Simulation summary

When Hg2Mg3ZnSSe5 (Cm) is calculated with HSE12 (remark: doubtful: it includes the strain energy of another functional's geometry), the energy of mixing from Hg2Zn4SSe5 and Hg2Mg4SSe5 in the Cm structure is 2.592 meV/atom. We ran HSE12 on Hg2MgZn3SSe5 (No. 8) (remark: doubtful: it includes the strain energy of another functional's geometry) and found that its energy of mixing from Hg2Zn4SSe5 and Hg2Mg4SSe5 in the Cm structure is 0.076 meV/atom.